Computed values

We ran r²SCAN on an In atom (bonded to 6 O; 3.03 Å from the defect) at interstitial H (charge +1; as a hydroxyl; nearest metals Zn at 2.3 Å, Zn at 2.4 Å, Zn at 2.4 Å, In at 2.5 Å and Ga at 3.0 Å) in amorphous 4:2:3 indium-gallium-zinc oxide (remark: such values missed their lab check, which had only other elements; a learned potential made the glass) and found that its C_Q (e²qQ/h) of ¹¹⁵In is 81 MHz and its η (EFG) is 0.30.
We ran HSE06 on r2SCAN geometries on a Ga atom (neighbours O at 1.83, 1.85, 1.85 and 1.86 Å; nearest metal Zn at 3.13 Å; 3.06 Å from the defect) at interstitial H (charge 0; as H on metal; nearest metals Zn at 1.7 Å, In at 2.1 Å, Ga at 2.7 Å, Zn at 2.8 Å and Ga at 3.0 Å) in a-InGaZnO₄ (cooling rate 270 K/ps) (remark: a learned potential made the glass; the structure isn't a minimum in HSE06; this form is never the stable one in HSE06) and found that its integrated s spin density within the atom's PAW sphere is -0.001 electrons, its p-projected spin density integrated over the atomic PAW sphere is -0.003 electrons and its l = 2 spin population in the atom's PAW augmentation sphere is 0.001 electrons.
We ran PBE0-D3(BJ)//ωB97X-D3(BJ) on the gas-phase ion-pair formation e⁻ + WCl3(OH) → WCl2(OH)⁺ + Cl⁻ + e⁻ (remark: not checked against measurements; a ground state's spin is unsure) and found that its thermochemical threshold Eth(0 K) is 7.91 eV.
We ran PBEsol on r2SCAN+rVV10 geometries on Zr-doped rutile TiO₂ (2 Zr replacing Ti in 8 formula units) (one special quasirandom structure, relaxed to zero stress, P1, a ≤ b in the ideal rutile setting) (remark: not checked against measurements) and found that its average Born effective charge of Ti along the a axis is 5.90 e, its avg. Ti Born effective charge (BEC, bb component) is 5.91 e, its average c-axis Born charge of titanium is 7.16 e, its average Born effective charge of Zr along the a axis is 5.84 e, its avg. Zr Born effective charge (BEC, bb component) is 5.82 e and its average c-axis Born charge of zirconium is 7.22 e.
We ran PBEsol on r2SCAN geometries on a Ti-for-Si substitution in molybdenum disilicide [I4/mmm] (chemical-potential range limited by precipitation of the pure elements or by vacancies forming spontaneously, without other compounds as competing phases) (remark: not checked against measurements; may not be converged with the cell's size) and found that its heat of solution of bulk titanium at the Mo-rich limit is 0.22 eV and its heat of solution of bulk titanium at the Si-rich limit is 1.12 eV.
We ran r2SCAN+rVV10 on Si(nPr)Cl3 adsorbed on TiN(111), with a full layer of O in the places of the next N, and H on one O in three (associative (non-dissociative) adsorption at 1.08 nm⁻²) (remark: not checked against measurements; an idealized termination) and found that its adsorption energy E_ads (negative = exothermic) is -0.76 eV.
When the gas-phase reaction Ru(cyclo[CHCHCHCHN])(EtCp) + Si(OH)4 → Ru(OSi(OH)3)(EtCp) + cyclo[CHCHCHCHNH] (second reactant: a molecular model of a silanol, in a model with no Si-H; surface modeled: silica) is calculated with r2SCAN-D4//ωB97X-D3(BJ) (remark: not checked against measurements; the new group bends back onto the metal, which a surface may not allow), the molar reaction enthalpy ΔrH at T = 298 K is 119.5 kJ mol⁻¹.
When diffusion of interstitial Mo in tantalum hemicarbide [P3̄m1] is calculated with RPBE on r2SCAN geometries (remark: not checked against measurements), the migration barrier within the (001) plane is 2.73 eV, the upper limit on the migration energy for diffusion in all three dimensions is 3.41 eV and the formation energy of the highest transition state for Mo migration, referenced to bulk Mo is 9.90 eV.
When gaseous RhO2⁻ (singlet, anion of: rhodium dioxide) is calculated with r2SCAN-D4//ωB97X-D3(BJ), the S–T gap E_triplet − E_singlet (without ZPVE) is 0.37 eV.
When O_i in a-In-Zn-O (In:Zn = 1:1) (peroxide configuration when the defect charge is 0, one O coordinated by Zn (2.12 Å) and In (2.19 Å), the other by three In (2.25, 2.34, 2.55 Å), Fermi energy at the conduction band edge, referenced to ½O₂) is calculated with DD-PBE0 (remark: a learned potential made the glass; not checked against measurements, and a related check on crystals missed; one site in one model; includes a lasting rearrangement of the glass), the formation energy of the defect in the -2 charge state is -0.69 eV.
We ran RPBE//r2SCAN+rVV10 on the reaction MoF6 → MoF5* + F* (dissociative adsorption) on adsorbate-free Ir(111) (surface supercell of 1.02 nm²) (remark: not checked against measurements; other bonds change too) and found that its energy of the product relative to the separated reactants is 1.11 eV.
We ran r2SCAN-D4//ωB97X-D3(BJ) on gaseous HfMe(NMe2) (name: (dimethylamido)(methyl)hafnium) (remark: not checked against measurements; more diffuse functions might bind the anion more) and found that its vertical detachment energy (VDE) of the anion is 0.35 eV.
We ran HSE06-D3(BJ)//r2SCAN+rVV10 on the reaction SiCl4(g) → SiCl3* + Cl* (dissociative adsorption) at the two atoms of the upper terrace's last dimer (bare Si and bare Si) on otherwise H-covered Si(001)-2×1 with rebonded SB steps (4.73 nm² cell) (remark: r2SCAN+rVV10 missed its lab check on barriers; a barrierless path may exist) and found that its Ea from the adsorbed state is 0.42 eV, its transition state energy with respect to the isolated reactants is -0.13 eV, its reverse barrier is 2.54 eV and its overall reaction barrier, maximum energy rise from any state to a subsequent state is 0.42 eV.
When an O vacancy near the interface of HfO2/SiO2 on Si(001) (0.3 Å into the Si from interface 1, the upper (001) face of Si against SiO2, total charge 0, reaction: Si-Si + NH3 → Si-NH2 + H-Si) is calculated with r2SCAN+rVV10 (remark: one path at one site in one model; not checked against measurements), the forward activation energy is 3.82 eV, the reverse barrier is 1.33 eV and the reaction energy, ΔE is 2.49 eV.
We ran binary-encounter-Bethe (BEB) theory on Hartree-Fock orbitals with an ωB97M-V threshold on gaseous BCl(OiPr) (name: chloro(isopropoxo)boron) (remark: not checked against measurements) and found that its total electron ionization cross section at 8 eV is 0.00149 Å², its total electron ionization cross section at 10 eV is 0.240 Å², its total electron ionization cross section at 12 eV is 0.461 Å², its total electron ionization cross section at 15 eV is 1.35 Å², its total electron ionization cross section at 20 eV is 4.20 Å² and its total electron ionization cross section at 30 eV is 8.69 Å².
We ran r²SCAN on 1.5×10²¹ cm⁻³ Bi-doped Si₃Ge (P-4m2 host, Ge-site dopant fraction 12.5%) (neutral dopants periodically arranged in the ordered alloy, cell fixed to the undoped r2SCAN one, site point group -42m) (remark: not checked against measurements) and found that its average first-shell distance around bismuth is 2.632 Å, its displacement of the Bi atom from its ideal lattice site is 0.00 Å and its mean nearest-neighbour distance at the substitution site in the pristine host is 2.396 Å.
When the reaction Al(CH3CH(CH2)CH3)* → Al* + CH3CH(CH2)CH3* on Al-terminated Al3Ti(110) is calculated with optB88-vdW//rev-vdW-DF2 (remark: the same calculation in rev-vdW-DF2 missed its lab check), the barrier height from the adsorbed reactant to the transition state is 1.10 eV.
When an unsupported (110) nanosheet comprising 8 cationic layers of t-ZrO₂ (P42/nmc) (Miller indices based on a 3.6 × 3.6 × 5.2 Å unit cell, relaxed in-plane lattice constants, areas taken before relaxation, unpassivated) is calculated with r2SCAN+rVV10 (remark: the same calculation in HSE06 missed its lab check; the k-mesh can miss a band edge), the bulk-referenced ionization potential (average of the two surfaces) is 8.18 eV.
When gas-phase fragmentation of the SiH₂BrI⁻ anion to H⁻ and neutral SiHBrI is calculated with ωB97M-V//ωB97X-D3(BJ) (remark: not checked against measurements), the dissociation energy at 0 K is 3.91 eV.
When the phosphorus–ruthenium neutral-atom pair in isolation (lowest state found, referenced to the free atoms) is calculated with scalar-relativistic LDA (remark: not checked against measurements), the E_int at R = 1.1 Å is 56.98 eV, the E_int at R = 1.2 Å is 32.93 eV, the E_int at R = 1.3 Å is 17.98 eV, the E_int at R = 1.4 Å is 8.548 eV, the E_int at R = 1.5 Å is 2.566 eV and the E_int at R = 1.6 Å is -1.163 eV.
When the reaction MoCl5 → MoCl4* + Cl* at a full inhibitor layer of acetic acid (bound by AcOH → C2H3O2* + ½ H2; 6.7 per nm²) on bare copper(111) (1.48 nm² supercell, gas pressure 10 Pa) is calculated with transition-state theory on r2SCAN+rVV10 (remark: not checked against measurements; the inhibitors move aside, over an unknown barrier; with estimated vibrations), the decadic logarithm of the reverse reaction rate constant, k in s⁻¹, at 400 °C is 3.0.
We ran ωB97M(2)//PBE0-D3(BJ) on the gas-phase reaction Rh(acac)(C2H4)2 + H2 → RhH(C2H4)2 + Hacac (acac: acetylacetonato) (remark: not checked against measurements) and found that its ΔH(298 K) of reaction is 150.0 kJ mol⁻¹.
When interstitial H in amorphous In-Ga-Zn oxide (In:Ga:Zn = 4:1:1) is calculated with DD-PBE0 (remark: a learned potential made the glass; not checked against measurements), the standard deviation among sites of the lowest single-hop oxygen-to-oxygen proton hopping barrier, charge state +1 is 0.20 eV.
We ran HSE06 on orthorhombic Pca2_1 ZrO₂ with Y and Ga on 6.25% and 6.25% of the cation sites and compensating V_O on 3.12% of the O sites (σ = 0, single SQS configuration, Zr₂₈Y₂Ga₂O₆₂) (remark: the polar phase is strongly distorted; linear only in small fields) and found that its mean static relative permittivity at constant strain is 29.6, its static dielectric tensor component ε11 at fixed strain, with 1 along the long axis a is 20.5, its b-axis static k value at fixed strain is 26.9 and its εcc(0) at fixed strain, c being the polar axis is 41.4.